Relaxed structures from a DFT study of interstitial Zn at the As core of the Frank partial of vacancy type in GaAs (F-43m)

They can include metastable forms and reference structures, such as a clean host or a free molecule. Learned potentials proposed many of the starting structures, and made any amorphous part.

The defect in the dipole's cell (As308Ga308Zn, charge +2), relaxed in r2SCAN:
617
Lattice="21.3215 -21.2769 -1.8854 20.0624 21.2769 1.9412 0 0 16.0337" pbc="T T T"
Ga 10.275 -3.638 -0.051
Ga 26.278 -11.034 0.038
As 26.288 -8.579 0.036
Ga 21.698 -7.753 0.048
Ga 28.536 -7.616 0.018
As 33.068 -7.454 0.039
Ga 14.811 -7.393 0.046
Ga 7.864 -6.649 0.039
As 21.708 -5.307 0.044
As 28.513 -5.209 0.026
As 14.847 -4.956 0.034
Ga 24.009 -4.542 0.039
Ga 17.193 -4.333 0.045
As 7.912 -4.176 0.024
Ga 30.556 -3.883 0.041
Ga 3.349 -2.957 0.03
As 24.104 -2.108 0.035
Ga 29.547 -1.699 0.038
Ga 26.369 -1.225 0.023
As 3.493 -0.47 0.043
As 19.105 -18.344 0.093
Ga 21.488 -17.578 0.098
As 21.577 -15.116 0.075
Ga 23.929 -14.333 0.068
Ga 16.943 -14.102 0.075
As 23.963 -11.871 0.054
As 16.999 -11.636 0.063
Ga 19.343 -10.949 0.061
Ga 12.43 -10.409 0.072
As 19.377 -8.498 0.053
As 12.445 -7.952 0.078
Ga 35.274 -6.259 0.057
As 35.28 -3.736 0.054
Ga 37.639 -2.851 0.058
As 17.245 -1.911 0.063
Ga 19.564 -1.173 0.053
As 37.71 -0.356 0.051
As 12.64 1.867 0.309
Ga 9.451 7.583 1.827
As 14.099 7.656 1.938
As 9.526 10.035 1.893
Ga 11.682 11.339 1.924
Ga 29.681 -10.625 2.036
As 22.839 -8.585 2.05
As 29.761 -8.164 2.043
Ga 25.147 -7.764 2.042
As 8.961 -7.567 2.05
Ga 31.893 -6.785 2.049
As 25.151 -5.315 2.039
Ga 20.608 -4.454 2.049
Ga 27.411 -4.388 2.028
As 31.891 -4.278 2.044
Ga 13.717 -4.045 2.001
As 4.502 -3.834 2.031
Ga 6.889 -3.175 2.028
As 20.688 -2.015 2.048
As 27.73 -1.958 2.031
As 13.657 -1.619 1.959
Ga 22.998 -1.248 2.042
Ga 16.062 -1.084 2.045
As 7.169 -0.654 2.016
As 34.067 -0.309 2.043
Ga 4.804 0.318 2.021
Ga 31.877 0.991 2.031
As 22.993 1.179 2.044
As 16.236 1.311 2.036
Ga 25.304 1.955 2.034
Ga 18.515 2.102 2.041
As 4.951 2.821 2.022
As 32.158 3.473 2.022
Ga 7.336 3.63 2.041
Ga 34.542 4.028 2.024
As 25.307 4.361 2.026
Ga 27.653 4.927 2.021
Ga 20.849 5.311 2.032
As 7.343 6.198 1.958
As 34.651 6.515 2.012
As 27.728 7.36 2.006
As 20.853 7.748 1.999
Ga 30.106 7.861 2.007
Ga 23.17 8.484 2.001
Ga 16.348 8.595 1.972
As 30.125 10.319 1.997
As 23.191 10.926 1.985
As 16.309 11.031 1.958
Ga 25.531 11.603 1.99
Ga 18.618 11.872 1.97
As 25.562 14.051 1.977
As 18.637 14.325 1.959
Ga 20.978 15.106 1.969
As 21.042 17.565 1.96
As 22.676 -18.406 2.109
Ga 17.936 -17.492 2.095
As 25.109 -15.143 2.077
As 18.06 -15.013 2.079
Ga 20.418 -14.277 2.079
Ga 27.441 -14.276 2.054
As 20.476 -11.814 2.065
As 27.467 -11.781 2.052
As 13.546 -11.338 2.065
Ga 22.809 -11.042 2.058
Ga 15.897 -10.72 2.066
As 15.922 -8.266 2.057
Ga 18.268 -7.623 2.056
Ga 11.312 -6.968 2.052
As 18.293 -5.183 2.053
As 11.323 -4.477 2.05
Ga 34.056 -2.935 2.051
Ga 38.949 0.454 2.054
As 18.557 4.53 2.052
Ga 14.006 5.269 2.136
As 11.577 4.757 2.563
As 12.721 1.496 3.616
As 10.847 6.883 3.694
Ga 12.894 8.29 3.913
As 12.89 10.717 3.934
As 15.148 14.253 3.95
As 26.279 -8.578 4.05
As 12.446 -7.938 4.033
Ga 28.511 -7.583 4.035
As 21.712 -5.31 4.049
As 28.5 -5.186 4.04
As 14.825 -4.906 4.032
Ga 24.014 -4.545 4.045
Ga 30.556 -3.881 4.045
Ga 3.352 -2.959 4.029
As 24.106 -2.112 4.046
As 17.235 -1.9 4.032
Ga 29.547 -1.698 4.019
Ga 19.556 -1.166 4.037
Ga 26.373 -1.231 4.043
As 3.502 -0.473 4.003
Ga 1.159 0.398 3.999
As 30.538 0.497 4.039
Ga 35.359 0.513 4.038
As 26.404 1.149 4.044
Ga 21.861 2.023 4.043
Ga 15.082 2.153 3.971
As 35.617 3.044 4.033
Ga 3.738 3.659 4.011
As 28.74 4.117 4.044
As 21.924 4.455 4.043
Ga 31.128 4.477 4.038
Ga 24.234 5.195 4.046
Ga 17.455 5.369 4.047
As 31.212 6.935 4.017
Ga 33.575 7.477 4.018
As 24.277 7.624 4.005
As 17.445 7.795 3.998
Ga 26.618 8.276 3.99
Ga 19.748 8.597 4.003
As 26.645 10.71 3.987
As 19.752 11.041 3.981
Ga 29.02 11.247 3.998
Ga 15.133 11.78 3.96
Ga 22.081 11.8 3.986
As 22.12 14.256 3.975
Ga 24.473 14.967 3.983
Ga 17.468 15.133 3.961
As 17.502 17.6 3.952
Ga 19.87 18.401 3.96
As 19.968 20.877 3.952
As 19.105 -18.345 4.104
Ga 21.489 -17.581 4.113
As 21.576 -15.119 4.088
Ga 23.926 -14.337 4.083
Ga 16.941 -14.109 4.08
As 23.956 -11.874 4.066
As 16.999 -11.643 4.067
Ga 19.343 -10.951 4.067
Ga 26.266 -11.034 4.055
Ga 12.438 -10.397 4.054
As 19.379 -8.5 4.058
Ga 21.701 -7.756 4.054
As 33.075 -7.47 4.051
Ga 14.805 -7.358 4.052
Ga 7.852 -6.65 4.054
Ga 35.276 -6.262 4.065
Ga 17.183 -4.325 4.054
As 7.887 -4.175 4.057
As 35.281 -3.737 4.054
Ga 37.638 -2.85 4.066
Ga 12.666 -0.853 4.097
As 37.709 -0.355 4.056
Ga 8.229 0.102 4.143
As 19.549 1.267 4.074
As 8.508 2.615 4.072
As 15.18 4.533 4.105
Ga 10.253 -3.673 4.157
Ga 10.945 3.112 4.245
As 10.322 -1.252 4.794
Ga 28.619 1.827 4.798
Ga 9.548 7.322 5.834
As 7.336 6.158 5.922
As 9.601 9.867 5.852
Ga 11.686 11.314 5.94
As 27.482 -11.798 6.048
Ga 29.71 -10.667 5.973
As 15.919 -8.277 6.047
As 29.772 -8.191 6.011
Ga 31.891 -6.782 6.047
As 25.152 -5.311 6.05
Ga 27.411 -4.379 6.046
As 4.465 -3.85 6.042
As 20.661 -2.026 6.046
As 27.75 -1.953 6.043
Ga 22.977 -1.26 6.045
Ga 4.656 0.341 6.036
Ga 31.936 0.87 6.04
As 22.945 1.167 6.04
Ga 25.228 1.913 6.034
As 4.946 2.824 6.017
As 32.155 3.409 6.03
Ga 34.527 4.018 6.035
As 25.349 4.342 6.031
Ga 27.68 5.061 6.026
Ga 20.824 5.302 6.047
As 34.648 6.507 6.024
As 27.714 7.458 6.014
As 14.001 7.588 5.964
As 20.862 7.741 6.005
Ga 30.11 7.881 6.015
Ga 16.273 8.549 5.995
Ga 23.177 8.484 6.007
As 30.134 10.335 6.005
As 23.189 10.923 5.993
As 16.288 11 5.972
Ga 25.534 11.581 5.997
Ga 18.602 11.855 5.982
As 25.557 14.034 5.989
As 18.63 14.314 5.969
Ga 20.973 15.1 5.975
As 21.043 17.562 5.965
As 22.688 -18.405 6.122
Ga 17.933 -17.491 6.103
As 25.128 -15.143 6.086
As 18.056 -15.012 6.088
Ga 20.413 -14.276 6.087
Ga 27.477 -14.3 6.068
As 20.473 -11.813 6.073
As 13.536 -11.318 6.071
Ga 22.804 -11.04 6.068
Ga 15.894 -10.727 6.065
As 22.838 -8.583 6.059
Ga 25.145 -7.759 6.052
As 8.968 -7.581 6.056
Ga 18.265 -7.631 6.059
Ga 11.352 -7.11 6.068
As 18.29 -5.194 6.051
As 11.403 -4.679 6.067
Ga 20.604 -4.462 6.05
As 31.89 -4.272 6.05
Ga 13.748 -4.073 6.075
Ga 6.829 -3.176 6.061
Ga 34.071 -2.951 6.059
As 13.854 -1.624 6.092
Ga 16.196 -1.047 6.058
As 6.917 -0.637 6.085
As 34.127 -0.339 6.051
Ga 38.956 0.452 6.062
As 16.067 1.372 6.114
Zn 13.119 1.632 6.064
Ga 18.43 2.133 6.079
Ga 7.354 3.624 6.051
As 18.513 4.552 6.077
Ga 13.976 5.174 6.109
As 11.974 3.758 6.402
As 10.364 -1.203 7.32
Ga 28.619 1.829 7.27
As 10.694 6.865 7.907
Ga 28.535 -7.615 8.03
As 28.512 -5.207 8.04
As 7.911 -4.176 8.043
Ga 10.275 -3.644 7.973
Ga 3.349 -2.957 8.048
As 24.107 -2.11 8.045
Ga 26.372 -1.226 8.035
Ga 12.676 -0.624 8.049
Ga 8.323 0.196 7.97
Ga 1.153 0.4 8.038
As 30.535 0.498 8.039
As 26.405 1.153 8.027
As 19.583 1.253 8.044
Ga 21.884 2.019 8.049
As 35.616 3.041 8.04
Ga 3.759 3.659 8.019
As 28.74 4.122 8.013
As 21.93 4.452 8.042
Ga 31.129 4.478 8.018
Ga 24.237 5.193 8.017
As 31.213 6.937 8.017
Ga 33.572 7.491 8.021
As 24.273 7.622 8.016
As 17.453 7.793 7.996
Ga 12.822 8.217 7.974
Ga 26.615 8.271 8.035
Ga 19.753 8.593 8.001
As 12.87 10.671 7.956
As 26.639 10.703 8.013
As 19.752 11.037 7.988
Ga 29.011 11.239 8.008
Ga 15.112 11.765 7.971
Ga 22.079 11.795 7.994
As 15.141 14.247 7.96
As 22.111 14.249 7.983
Ga 24.46 14.956 7.988
Ga 17.464 15.13 7.969
As 17.504 17.6 7.959
Ga 19.877 18.403 7.968
As 19.992 20.88 7.959
As 19.103 -18.343 8.11
Ga 21.486 -17.577 8.115
As 21.576 -15.115 8.091
Ga 23.927 -14.332 8.084
Ga 16.943 -14.102 8.089
As 23.962 -11.871 8.069
As 16.998 -11.636 8.074
Ga 19.342 -10.951 8.075
Ga 26.277 -11.033 8.053
Ga 12.43 -10.414 8.089
As 26.287 -8.579 8.052
As 19.378 -8.5 8.064
As 12.446 -7.958 8.095
Ga 21.699 -7.755 8.061
As 33.068 -7.452 8.061
Ga 14.817 -7.415 8.06
Ga 7.864 -6.65 8.056
Ga 35.274 -6.258 8.077
As 21.71 -5.309 8.055
As 14.857 -4.984 8.052
Ga 24.011 -4.544 8.051
Ga 17.199 -4.341 8.059
Ga 30.556 -3.883 8.054
As 35.28 -3.735 8.072
Ga 37.638 -2.851 8.076
As 17.254 -1.918 8.069
Ga 29.548 -1.699 8.053
Ga 19.571 -1.18 8.066
As 3.491 -0.471 8.062
As 37.71 -0.356 8.068
Ga 35.359 0.511 8.063
As 8.573 2.83 8.081
Ga 17.409 5.369 8.093
As 15.12 4.543 8.157
Ga 14.995 2.148 8.265
Ga 10.651 4.38 8.371
As 12.602 1.746 8.915
Ga 9.447 7.59 9.847
As 9.525 10.04 9.916
Ga 29.67 -10.609 10.048
Ga 27.411 -4.388 10.043
Ga 13.728 -4.133 10.038
As 4.5 -3.837 10.049
Ga 6.887 -3.178 10.047
As 27.729 -1.957 10.045
As 13.714 -1.724 10.02
As 7.16 -0.658 10.037
Ga 4.8 0.318 10.04
Ga 31.875 0.992 10.048
As 23.008 1.177 10.049
Ga 25.314 1.953 10.044
As 4.963 2.82 10.044
As 32.158 3.474 10.039
Ga 34.542 4.028 10.041
As 25.309 4.36 10.039
Ga 27.655 4.926 10.037
Ga 20.845 5.311 10.046
As 7.347 6.194 9.979
As 34.65 6.515 10.028
As 27.728 7.359 10.023
As 14.093 7.669 9.969
As 20.852 7.747 10.016
Ga 30.106 7.859 10.024
Ga 23.169 8.483 10.018
Ga 16.346 8.596 9.996
As 30.124 10.316 10.014
As 23.19 10.925 10.002
As 16.309 11.033 9.979
Ga 11.683 11.342 9.95
Ga 25.531 11.602 10.007
Ga 18.618 11.871 9.988
As 25.561 14.051 9.995
As 18.637 14.325 9.977
Ga 20.978 15.105 9.986
As 21.042 17.565 9.978
As 22.675 -18.406 10.125
Ga 17.934 -17.49 10.112
As 25.105 -15.143 10.092
As 18.058 -15.011 10.096
Ga 20.416 -14.276 10.096
Ga 27.436 -14.276 10.068
As 20.474 -11.813 10.081
As 27.462 -11.779 10.067
As 13.547 -11.342 10.082
Ga 22.807 -11.041 10.074
Ga 15.9 -10.73 10.082
As 22.837 -8.584 10.066
As 15.928 -8.281 10.073
As 29.755 -8.152 10.057
Ga 25.146 -7.763 10.057
As 8.958 -7.572 10.067
Ga 18.272 -7.632 10.07
Ga 11.309 -6.982 10.07
Ga 31.89 -6.778 10.067
As 25.15 -5.314 10.055
As 18.302 -5.193 10.064
As 11.323 -4.493 10.07
Ga 20.616 -4.46 10.062
As 31.888 -4.272 10.062
Ga 34.055 -2.933 10.069
As 20.701 -2.022 10.057
Ga 23.008 -1.251 10.054
Ga 16.101 -1.103 10.062
As 34.066 -0.308 10.06
Ga 38.948 0.454 10.071
As 16.289 1.291 10.094
Ga 18.555 2.104 10.065
Ga 7.358 3.621 10.066
As 18.551 4.529 10.066
Ga 13.996 5.287 10.19
As 11.583 4.765 10.712
As 12.791 1.46 11.418
As 10.829 6.914 11.735
Ga 3.349 -2.961 12.046
As 17.267 -1.921 12.046
Ga 29.545 -1.696 12.037
Ga 19.58 -1.173 12.05
As 3.497 -0.476 12.02
Ga 1.156 0.398 12.016
Ga 15.095 2.107 12.024
As 35.616 3.045 12.05
Ga 3.737 3.658 12.024
As 31.212 6.934 12.034
Ga 33.575 7.475 12.035
As 24.279 7.624 12.021
As 17.445 7.784 12.016
Ga 12.894 8.289 11.952
Ga 26.619 8.275 12.006
Ga 19.746 8.593 12.023
As 12.892 10.716 11.961
As 26.644 10.709 12.004
As 19.751 11.038 11.998
Ga 29.018 11.243 12.015
Ga 15.133 11.779 11.981
Ga 22.08 11.798 12.004
As 15.148 14.252 11.969
As 22.119 14.254 11.992
Ga 24.472 14.965 12
Ga 17.467 15.132 11.979
As 17.502 17.599 11.969
Ga 19.869 18.4 11.977
As 19.967 20.877 11.969
As 19.104 -18.344 12.12
Ga 21.487 -17.581 12.128
As 21.573 -15.118 12.104
Ga 23.924 -14.335 12.099
Ga 16.942 -14.11 12.099
As 23.953 -11.873 12.083
As 17 -11.644 12.088
Ga 19.344 -10.952 12.085
Ga 26.262 -11.032 12.071
Ga 12.437 -10.401 12.071
As 26.277 -8.575 12.067
As 19.379 -8.501 12.077
As 12.449 -7.945 12.051
Ga 21.701 -7.756 12.072
Ga 28.507 -7.579 12.053
As 33.072 -7.463 12.069
Ga 14.814 -7.387 12.074
Ga 7.855 -6.648 12.072
Ga 35.275 -6.259 12.082
As 21.714 -5.31 12.068
As 28.497 -5.182 12.058
As 14.846 -4.947 12.062
Ga 24.015 -4.545 12.063
Ga 17.198 -4.342 12.067
As 7.893 -4.173 12.074
Ga 30.553 -3.879 12.063
As 35.28 -3.736 12.071
Ga 37.637 -2.85 12.083
As 24.108 -2.111 12.065
Ga 26.374 -1.231 12.061
Ga 12.691 -0.852 12.083
As 37.708 -0.354 12.073
As 30.537 0.499 12.057
Ga 35.358 0.514 12.056
As 26.404 1.149 12.062
As 19.6 1.258 12.079
Ga 21.895 2.021 12.052
As 8.549 2.596 12.096
As 28.739 4.116 12.061
As 15.193 4.495 12.12
As 21.931 4.455 12.053
Ga 31.127 4.476 12.055
Ga 24.237 5.196 12.06
Ga 17.459 5.357 12.073
Ga 10.26 -3.667 12.173
Ga 8.228 0.094 12.159
Ga 11.03 2.964 12.295
As 10.337 -1.241 12.791
Ga 28.617 1.827 12.819
Ga 9.516 7.36 13.839
As 7.327 6.158 13.935
As 9.586 9.894 13.866
Ga 29.702 -10.658 13.993
As 29.769 -8.185 14.03
Ga 4.656 0.339 14.049
As 4.945 2.823 14.026
As 32.155 3.409 14.048
As 25.349 4.342 14.047
Ga 27.679 5.061 14.043
As 34.648 6.506 14.042
As 13.991 7.51 13.981
As 27.713 7.458 14.031
As 20.869 7.741 14.02
Ga 30.109 7.879 14.032
Ga 16.256 8.518 14.011
Ga 23.182 8.486 14.023
As 30.133 10.333 14.022
As 23.192 10.925 14.01
As 16.282 10.979 13.989
Ga 11.681 11.323 13.958
Ga 25.536 11.583 14.014
Ga 18.595 11.845 13.999
As 25.56 14.036 14.006
As 18.626 14.306 13.985
Ga 20.969 15.096 13.992
As 21.04 17.558 13.981
As 22.686 -18.405 14.135
Ga 17.933 -17.491 14.121
As 25.125 -15.143 14.101
As 18.057 -15.011 14.107
Ga 20.413 -14.275 14.105
Ga 27.472 -14.298 14.081
As 20.473 -11.812 14.092
As 27.478 -11.796 14.063
As 13.537 -11.318 14.09
Ga 22.804 -11.039 14.087
Ga 15.895 -10.73 14.089
As 22.837 -8.582 14.079
As 15.921 -8.282 14.078
Ga 25.144 -7.758 14.072
As 8.971 -7.58 14.073
Ga 18.266 -7.632 14.08
Ga 11.355 -7.106 14.082
Ga 31.888 -6.777 14.064
As 25.151 -5.309 14.07
As 18.293 -5.195 14.075
As 11.409 -4.676 14.08
Ga 20.606 -4.461 14.071
Ga 27.41 -4.379 14.067
As 31.888 -4.267 14.068
Ga 13.752 -4.061 14.07
As 4.464 -3.851 14.058
Ga 6.829 -3.178 14.077
Ga 34.071 -2.949 14.076
As 20.664 -2.025 14.071
As 27.748 -1.952 14.065
As 13.884 -1.625 14.052
Ga 22.979 -1.258 14.066
Ga 16.226 -1.056 14.061
As 6.915 -0.642 14.1
As 34.127 -0.338 14.068
Ga 38.956 0.453 14.078
Ga 31.935 0.87 14.058
As 22.951 1.168 14.065
As 16.147 1.35 14.087
Ga 25.231 1.913 14.057
Ga 18.461 2.111 14.065
Ga 7.356 3.616 14.056
Ga 34.527 4.018 14.053
As 18.538 4.537 14.086
Ga 20.837 5.302 14.059
Ga 14.004 5.069 14.152
As 12.046 3.506 14.505
As 10.368 -1.21 15.312
Ga 28.617 1.829 15.292
Ga 12.691 -0.548 15.896
As 10.678 6.894 15.887
Ga 8.333 0.191 15.973
Ga 3.756 3.659 16.03
As 28.739 4.123 16.031
Ga 31.128 4.478 16.036
Ga 24.239 5.194 16.035
As 31.212 6.937 16.035
Ga 33.572 7.491 16.039
As 24.275 7.623 16.034
As 17.465 7.8 16.008
Ga 12.833 8.209 15.975
Ga 19.763 8.599 16.014
As 12.872 10.664 15.964
As 26.64 10.705 16.03
As 19.756 11.041 16.004
Ga 29.012 11.24 16.025
Ga 15.112 11.762 15.983
Ga 22.082 11.798 16.011
As 15.141 14.244 15.975
As 22.112 14.25 16
Ga 24.461 14.956 16.004
Ga 17.463 15.129 15.985
As 17.503 17.599 15.976
Ga 19.876 18.402 15.984
As 19.991 20.88 15.976
Ga 1.154 0.399 16.054
As 30.535 0.498 16.057
Ga 35.36 0.511 16.081
As 26.402 1.155 16.052
As 19.581 1.259 16.063
Ga 21.88 2.02 16.072
Ga 15.046 2.129 16.128
As 8.554 2.836 16.092
As 35.617 3.042 16.057
As 21.934 4.453 16.061
Ga 17.453 5.382 16.098
Ga 26.616 8.272 16.052
As 15.192 4.526 16.177
Ga 10.598 4.428 16.261
